Relaxed structures from a DFT study of In on Ga's site at the Ga core of the 90° Shockley partial in GaP (F-43m)

They can include metastable forms and reference structures, such as a clean host or a free molecule. Learned potentials proposed many of the starting structures, and made any amorphous part.

The defect in the dipole's cell (Ga287InP288, charge -2), relaxed in r2SCAN:
576
Lattice="18.8726 -18.9398 0.0166 21.1277 18.9398 -0.0294 0 0 15.4207" pbc="T T T"
Ga 21.838 -15.375 0.013
P 21.746 -13.012 0.01
Ga 17.297 -12.224 0.01
Ga 23.943 -12.183 0.005
P 10.551 -9.87 0.015
P 17.273 -9.858 0.009
P 23.921 -9.834 0.007
Ga 19.504 -9.07 0.01
P 19.541 -6.708 0.012
P 26.16 -6.709 0.012
Ga 8.256 -5.887 0.011
Ga 15.096 -5.905 0.003
Ga 21.77 -5.912 0.011
Ga 28.376 -5.944 0.027
P 21.886 -3.553 0.015
P 28.43 -3.593 0.031
P 8.164 -3.529 0.012
P 15.224 -3.544 0
Ga 3.651 -2.754 0.011
Ga 17.496 -2.759 0.007
Ga 24.114 -2.747 0.004
P 17.829 -0.41 0.007
P 24.413 -0.399 0.009
Ga 1.048 0.399 0.014
Ga 20.061 0.401 -0.003
P 27.056 2.713 0.006
P 34.072 2.709 -0.003
P 20.335 2.757 0.006
P 13.815 2.893 0.002
Ga 16.009 3.606 0.009
Ga 22.58 3.555 0.005
P 29.418 5.835 0.02
P 16.077 5.949 0.009
P 22.682 5.92 0.004
Ga 18.282 6.722 0.002
Ga 24.923 6.702 0.007
Ga 31.66 6.667 -0.012
P 11.667 9.064 -0.009
P 18.297 9.074 -0.001
P 24.952 9.07 -0.001
Ga 13.878 9.822 0.022
Ga 20.506 9.868 -0.007
Ga 27.189 9.857 0.004
P 20.463 12.228 -0.016
P 27.158 12.228 -0.011
Ga 16.048 12.951 -0.013
Ga 22.676 13.021 -0.017
Ga 18.124 16.15 -0.024
P 3.29 -0.4 0.073
Ga 7.564 0.39 0.072
Ga 29.373 3.424 0.057
P 13.853 12.163 0.052
Ga 30.648 -2.896 0.184
Ga 13.375 0.595 0.242
P 31.218 -0.605 0.676
Ga 11.17 0.594 1.352
P 33.291 -0.599 1.61
P 11.778 -3.446 1.806
P 10.554 2.843 1.847
P 16.321 -16.171 1.927
Ga 18.534 -15.369 1.937
P 18.425 -13.011 1.935
P 25.038 -12.976 1.919
Ga 13.901 -12.262 1.934
Ga 20.642 -12.222 1.936
P 13.904 -9.873 1.931
P 20.611 -9.862 1.935
P 27.214 -9.846 1.927
Ga 16.148 -9.074 1.938
Ga 22.826 -9.063 1.937
Ga 29.439 -9.129 1.934
Ga 9.435 -9.034 1.946
P 29.43 -6.801 1.94
P 16.191 -6.7 1.943
P 22.856 -6.708 1.937
P 9.447 -6.636 1.935
Ga 18.439 -5.917 1.941
Ga 25.074 -5.925 1.935
Ga 11.71 -5.83 1.879
P 18.563 -3.553 1.949
P 25.161 -3.568 1.934
P 4.82 -3.53 1.946
Ga 33.742 -2.913 1.908
Ga 20.812 -2.75 1.941
Ga 27.378 -2.804 1.944
Ga 14.128 -2.699 1.91
P 21.094 -0.395 1.946
P 27.63 -0.443 1.883
Ga 23.339 0.412 1.918
Ga 37.781 0.411 1.897
P 4.067 2.768 1.923
P 17.045 2.755 1.935
P 23.679 2.764 1.938
Ga 32.818 3.421 1.914
Ga 25.964 3.529 1.935
Ga 6.239 3.615 1.893
Ga 19.259 3.553 1.938
Ga 12.719 3.679 1.909
P 32.782 5.831 1.911
P 19.362 5.915 1.932
P 26.043 5.905 1.937
P 12.764 6.005 1.931
Ga 14.982 6.717 1.935
Ga 21.582 6.714 1.931
Ga 8.362 6.76 1.889
P 14.987 9.057 1.943
P 21.613 9.079 1.924
P 28.331 9.06 1.931
Ga 17.19 9.844 1.929
Ga 23.838 9.874 1.924
P 17.152 12.194 1.922
P 23.809 12.24 1.915
Ga 19.347 13 1.914
Ga 26.037 13.044 1.919
P 19.241 15.357 1.899
Ga 21.429 16.168 1.9
P 21.125 18.529 1.911
Ga 31.629 -6.053 2.024
Ga 7.051 -2.684 1.978
P 14.634 -0.382 1.979
Ga 4.428 0.41 1.987
Ga 16.833 0.391 1.959
P 30.47 2.636 2.037
Ga 28.306 6.662 1.951
P 31.585 -3.722 2.135
P 6.704 -0.33 2.113
Ga 29.812 0.336 2.309
P 11.336 -0.352 3.559
P 36.603 -0.414 3.741
Ga 34.299 0.377 3.658
P 12.814 -6.643 3.838
Ga 10.759 -2.645 3.776
Ga 1.072 0.406 3.847
Ga 26.596 0.374 3.789
P 34.044 2.73 3.815
P 13.745 2.767 3.824
P 7.279 2.893 3.843
Ga 36.289 3.545 3.814
Ga 9.475 3.666 3.788
P 9.463 6.004 3.807
Ga 31.67 6.669 3.847
P 20.458 12.213 3.842
P 27.218 12.293 3.841
Ga 22.669 13.01 3.841
P 22.553 15.369 3.83
Ga 18.122 16.17 3.811
P 19.646 -16.173 3.864
Ga 21.85 -15.374 3.87
P 15.063 -13.029 3.856
P 21.741 -13.017 3.865
Ga 17.295 -12.232 3.86
Ga 23.945 -12.224 3.861
P 10.555 -9.871 3.868
P 17.275 -9.866 3.861
P 23.906 -9.872 3.863
Ga 19.505 -9.076 3.862
Ga 26.114 -9.1 3.859
Ga 12.79 -9.036 3.853
P 26.114 -6.764 3.865
P 19.547 -6.714 3.863
Ga 28.336 -6.08 3.866
Ga 15.079 -5.878 3.87
Ga 21.773 -5.913 3.863
Ga 8.336 -5.771 3.869
P 28.319 -3.765 3.858
P 21.891 -3.554 3.864
P 34.841 -3.621 3.85
P 15.178 -3.508 3.881
P 8.357 -3.355 3.873
Ga 3.631 -2.764 3.863
Ga 24.118 -2.76 3.86
Ga 17.47 -2.743 3.877
P 3.294 -0.405 3.871
P 17.813 -0.394 3.929
P 24.377 -0.403 3.855
Ga 13.545 0.388 3.9
Ga 20.058 0.404 3.897
P 27.063 2.715 3.885
P 20.342 2.762 3.867
Ga 15.956 3.539 3.857
Ga 22.584 3.564 3.862
P 16.048 5.898 3.859
P 22.691 5.931 3.859
P 29.42 5.852 3.904
Ga 18.26 6.691 3.859
Ga 24.933 6.721 3.858
Ga 11.67 6.751 3.857
P 18.287 9.048 3.853
P 11.663 9.083 3.862
P 24.973 9.096 3.851
Ga 13.887 9.8 3.878
Ga 20.496 9.853 3.852
Ga 27.216 9.902 3.85
P 13.872 12.131 3.905
Ga 16.048 12.963 3.851
Ga 29.395 3.454 3.96
Ga 30.443 -2.927 4.063
Ga 7.727 0.585 4.095
P 29.867 -0.62 4.591
Ga 9.943 0.577 5.17
P 27.82 -0.597 5.55
P 33.45 -0.467 5.627
Ga 37.715 0.396 5.692
P 10.518 2.824 5.695
P 19.233 15.369 5.744
P 21.106 18.539 5.727
P 16.293 -16.18 5.777
Ga 18.517 -15.382 5.788
P 18.414 -13.019 5.792
P 25.036 -12.976 5.802
Ga 13.942 -12.226 5.785
Ga 20.633 -12.229 5.793
P 13.926 -9.852 5.775
P 20.603 -9.867 5.793
P 27.218 -9.856 5.786
Ga 16.166 -9.064 5.788
Ga 22.818 -9.07 5.789
Ga 29.434 -9.112 5.809
Ga 9.438 -9.033 5.795
P 29.428 -6.778 5.815
P 16.209 -6.698 5.784
P 22.846 -6.716 5.794
P 9.448 -6.636 5.794
Ga 31.639 -6.052 5.841
Ga 18.454 -5.915 5.792
Ga 25.064 -5.948 5.795
Ga 11.707 -5.825 5.782
P 4.8 -3.554 5.782
P 18.585 -3.556 5.791
P 25.136 -3.597 5.798
P 11.762 -3.432 5.783
Ga 27.351 -2.904 5.777
Ga 20.834 -2.752 5.797
Ga 33.732 -2.831 5.76
Ga 7.017 -2.695 5.781
Ga 14.087 -2.681 5.832
P 21.153 -0.4 5.804
Ga 4.291 0.402 5.822
Ga 23.384 0.416 5.799
P 4.061 2.771 5.787
P 17.025 2.756 5.794
P 23.678 2.771 5.794
Ga 19.252 3.546 5.792
Ga 25.947 3.549 5.788
Ga 32.913 3.53 5.786
Ga 6.24 3.616 5.793
Ga 12.721 3.579 5.757
P 12.748 5.935 5.771
P 19.356 5.912 5.789
P 26.04 5.919 5.789
P 32.838 5.903 5.771
Ga 8.369 6.74 5.75
Ga 14.965 6.683 5.787
Ga 21.58 6.708 5.786
Ga 28.294 6.701 5.805
P 14.984 9.026 5.796
P 21.61 9.072 5.781
P 28.326 9.085 5.784
Ga 17.186 9.828 5.779
Ga 23.836 9.863 5.779
P 17.156 12.179 5.768
P 23.802 12.227 5.769
Ga 19.344 13.006 5.764
Ga 26.028 13.027 5.765
Ga 21.424 16.177 5.752
P 31.609 -3.717 5.899
P 6.48 -0.379 5.853
P 14.405 -0.329 5.949
Ga 16.693 0.402 5.852
P 30.68 2.694 5.889
Ga 31.305 0.388 6.132
P 9.784 -0.382 7.369
Ga 34.518 0.347 7.548
Ga 10.399 -2.677 7.618
Ga 9.494 3.629 7.643
P 19.631 -16.175 7.719
Ga 21.835 -15.374 7.723
P 15.067 -13.02 7.718
P 21.743 -13.011 7.721
Ga 17.297 -12.225 7.722
Ga 23.939 -12.18 7.715
P 10.557 -9.861 7.725
P 17.275 -9.857 7.721
P 23.918 -9.832 7.718
Ga 12.802 -9.063 7.706
Ga 19.506 -9.069 7.723
Ga 26.135 -9.057 7.711
P 12.848 -6.688 7.682
P 19.548 -6.705 7.725
P 26.159 -6.706 7.723
Ga 8.262 -5.882 7.723
Ga 15.104 -5.904 7.715
Ga 21.779 -5.908 7.727
Ga 28.379 -5.949 7.741
P 28.439 -3.589 7.738
P 34.837 -3.646 7.677
P 8.171 -3.52 7.72
P 15.235 -3.543 7.713
P 21.905 -3.545 7.729
Ga 3.648 -2.755 7.719
Ga 17.507 -2.757 7.723
Ga 24.143 -2.749 7.731
P 17.858 -0.409 7.721
P 24.544 -0.401 7.662
P 36.737 -0.423 7.652
Ga 1.034 0.398 7.717
Ga 20.089 0.401 7.723
Ga 26.853 0.386 7.655
P 27.109 2.739 7.686
P 34.07 2.701 7.695
P 7.33 2.782 7.701
P 20.342 2.76 7.721
P 13.818 2.896 7.709
Ga 16.01 3.612 7.719
Ga 22.585 3.558 7.724
Ga 36.29 3.551 7.692
P 22.685 5.922 7.717
P 29.426 5.873 7.722
P 9.459 5.971 7.672
P 16.075 5.952 7.721
Ga 11.669 6.719 7.698
Ga 18.279 6.725 7.715
Ga 24.927 6.701 7.721
Ga 31.674 6.682 7.702
P 11.663 9.057 7.711
P 18.295 9.077 7.713
P 24.955 9.07 7.71
Ga 13.883 9.791 7.721
Ga 20.504 9.87 7.706
Ga 27.191 9.862 7.716
P 13.866 12.123 7.739
P 20.461 12.23 7.696
P 27.162 12.233 7.7
Ga 16.048 12.947 7.689
Ga 22.674 13.022 7.695
P 22.562 15.381 7.683
Ga 18.122 16.15 7.675
P 3.277 -0.402 7.765
Ga 7.585 0.398 7.754
Ga 29.416 3.483 7.766
Ga 30.67 -2.907 7.882
Ga 13.407 0.596 7.929
P 31.264 -0.609 8.295
Ga 11.183 0.579 8.961
P 33.309 -0.604 9.316
P 11.78 -3.465 9.482
P 10.555 2.815 9.549
P 16.31 -16.177 9.641
Ga 18.525 -15.374 9.649
P 18.422 -13.013 9.648
P 25.035 -12.97 9.627
Ga 13.904 -12.263 9.648
Ga 20.64 -12.221 9.649
P 13.908 -9.872 9.643
P 20.614 -9.86 9.648
P 27.212 -9.846 9.634
P 9.447 -6.639 9.645
Ga 11.712 -5.842 9.573
Ga 33.741 -2.92 9.613
Ga 14.125 -2.697 9.615
P 21.171 -0.393 9.647
Ga 23.456 0.398 9.63
Ga 37.744 0.401 9.606
P 4.063 2.768 9.632
P 17.048 2.761 9.644
P 23.705 2.757 9.64
Ga 32.812 3.416 9.623
Ga 6.232 3.623 9.604
Ga 19.262 3.558 9.649
Ga 12.714 3.669 9.617
P 32.789 5.83 9.62
P 19.362 5.919 9.642
P 26.056 5.891 9.641
P 12.761 5.998 9.642
Ga 14.979 6.716 9.649
Ga 21.583 6.716 9.643
Ga 8.362 6.758 9.591
P 21.612 9.08 9.636
P 28.332 9.062 9.642
Ga 17.184 9.849 9.64
Ga 23.838 9.873 9.635
P 17.144 12.201 9.633
P 23.806 12.239 9.626
Ga 19.34 13.006 9.624
Ga 26.034 13.042 9.63
P 19.229 15.362 9.609
Ga 21.418 16.17 9.609
P 21.103 18.531 9.611
Ga 16.151 -9.071 9.651
Ga 22.83 -9.057 9.651
Ga 29.429 -9.116 9.651
Ga 9.437 -9.036 9.659
P 29.422 -6.784 9.665
P 16.197 -6.697 9.656
P 22.867 -6.7 9.652
Ga 31.642 -6.102 9.698
Ga 18.447 -5.912 9.655
Ga 25.086 -5.91 9.653
P 25.194 -3.553 9.657
P 4.815 -3.533 9.655
P 18.58 -3.547 9.662
Ga 27.421 -2.785 9.68
Ga 7.047 -2.694 9.684
Ga 20.835 -2.745 9.658
P 14.658 -0.38 9.671
P 27.715 -0.431 9.65
Ga 4.411 0.408 9.675
Ga 16.85 0.397 9.66
P 30.474 2.666 9.717
Ga 25.99 3.509 9.656
Ga 28.312 6.666 9.668
P 14.983 9.056 9.658
P 31.617 -3.802 9.785
P 6.681 -0.343 9.773
Ga 29.907 0.35 9.937
P 11.415 -0.436 11.118
Ga 34.24 0.337 11.411
P 12.81 -6.64 11.545
Ga 10.773 -2.689 11.461
P 36.594 -0.412 11.471
P 34.017 2.706 11.532
P 13.746 2.768 11.533
P 7.273 2.896 11.548
Ga 36.262 3.526 11.53
Ga 9.474 3.67 11.487
P 9.461 6.009 11.508
P 22.547 15.372 11.539
Ga 18.114 16.18 11.526
P 19.643 -16.173 11.574
Ga 21.848 -15.373 11.581
P 15.056 -13.041 11.57
P 21.746 -13.014 11.576
Ga 17.288 -12.237 11.573
Ga 23.95 -12.213 11.573
P 10.557 -9.875 11.58
P 17.275 -9.869 11.573
P 23.918 -9.858 11.575
Ga 19.506 -9.075 11.575
Ga 26.126 -9.072 11.569
Ga 12.788 -9.034 11.564
P 19.553 -6.712 11.576
P 26.141 -6.729 11.581
Ga 28.353 -5.975 11.591
Ga 15.076 -5.874 11.579
Ga 21.782 -5.906 11.579
Ga 8.334 -5.773 11.578
P 28.384 -3.645 11.616
P 34.83 -3.61 11.571
P 15.175 -3.502 11.589
P 21.915 -3.548 11.579
P 8.357 -3.356 11.578
Ga 3.627 -2.763 11.572
Ga 17.47 -2.739 11.582
Ga 24.151 -2.746 11.595
P 3.292 -0.403 11.575
P 17.823 -0.391 11.63
P 24.472 -0.399 11.583
Ga 1.062 0.403 11.551
Ga 13.565 0.385 11.586
Ga 20.08 0.4 11.588
P 27.079 2.714 11.605
P 20.35 2.76 11.571
Ga 15.955 3.545 11.566
Ga 22.597 3.553 11.57
P 29.425 5.846 11.614
P 16.048 5.906 11.574
P 22.697 5.923 11.565
Ga 18.259 6.696 11.568
Ga 24.94 6.71 11.565
Ga 31.672 6.661 11.56
Ga 11.669 6.757 11.564
P 11.662 9.09 11.57
P 18.284 9.054 11.563
P 24.975 9.089 11.558
Ga 13.886 9.812 11.594
Ga 20.493 9.857 11.562
Ga 27.217 9.897 11.564
P 13.864 12.141 11.62
P 20.453 12.218 11.552
P 27.216 12.289 11.552
Ga 16.039 12.978 11.563
Ga 22.664 13.012 11.55
Ga 30.565 -2.873 11.685
P 30.997 -0.63 11.671
Ga 26.755 0.341 11.682
Ga 7.64 0.57 11.744
Ga 29.394 3.442 11.668
In 9.961 0.525 12.881
Ga 37.72 0.39 13.407
P 10.543 2.929 13.423
P 21.117 18.542 13.447
P 16.289 -16.184 13.489
Ga 18.512 -15.384 13.498
P 18.415 -13.02 13.502
P 25.04 -12.975 13.512
Ga 13.926 -12.237 13.496
Ga 20.636 -12.227 13.503
P 13.918 -9.857 13.487
P 20.609 -9.864 13.504
P 27.221 -9.848 13.493
Ga 16.159 -9.068 13.497
Ga 22.825 -9.06 13.5
Ga 29.434 -9.092 13.513
Ga 9.436 -9.038 13.505
P 29.431 -6.757 13.522
P 16.202 -6.7 13.493
P 22.861 -6.704 13.507
P 9.445 -6.639 13.504
Ga 18.449 -5.916 13.499
Ga 25.08 -5.912 13.508
Ga 11.702 -5.823 13.492
P 4.799 -3.554 13.491
P 18.579 -3.556 13.497
P 25.19 -3.565 13.522
P 11.752 -3.429 13.501
Ga 20.829 -2.754 13.5
Ga 33.737 -2.8 13.495
Ga 7.016 -2.696 13.49
Ga 14.077 -2.678 13.539
Ga 27.392 -2.706 13.527
P 21.143 -0.402 13.505
P 27.928 -0.448 13.537
P 33.489 -0.448 13.461
Ga 4.282 0.397 13.539
Ga 23.381 0.404 13.494
P 4.061 2.768 13.496
P 17.023 2.755 13.5
P 23.682 2.763 13.503
Ga 19.252 3.543 13.494
Ga 25.955 3.546 13.508
Ga 32.875 3.486 13.501
Ga 6.24 3.615 13.503
Ga 12.75 3.615 13.469
P 19.357 5.909 13.494
P 26.04 5.917 13.501
P 32.825 5.875 13.486
P 12.765 5.962 13.479
Ga 8.371 6.747 13.456
Ga 14.975 6.71 13.502
Ga 21.581 6.704 13.491
Ga 28.297 6.685 13.519
P 14.985 9.052 13.516
P 21.61 9.069 13.487
P 28.327 9.074 13.497
Ga 17.188 9.84 13.49
Ga 23.836 9.86 13.485
P 17.152 12.189 13.48
P 23.8 12.226 13.475
Ga 19.341 13.013 13.477
Ga 26.026 13.026 13.474
P 19.229 15.373 13.458
Ga 21.421 16.178 13.465
Ga 31.638 -6.014 13.562
P 31.609 -3.686 13.615
P 6.47 -0.379 13.569
Ga 16.678 0.402 13.552
P 30.636 2.645 13.599
P 14.378 -0.324 13.66
Ga 31.169 0.303 13.766
P 9.766 -0.423 15.241
Ga 26.684 0.347 15.303
Ga 34.572 0.373 15.307
P 19.635 -16.175 15.428
P 15.066 -13.016 15.427
Ga 12.793 -9.062 15.417
Ga 26.136 -9.058 15.42
P 12.837 -6.681 15.399
P 34.839 -3.648 15.401
Ga 10.397 -2.701 15.365
P 36.772 -0.422 15.39
P 7.338 2.78 15.409
Ga 36.29 3.559 15.402
Ga 9.492 3.66 15.366
P 9.457 5.996 15.388
Ga 11.674 6.728 15.405
P 22.565 15.38 15.392
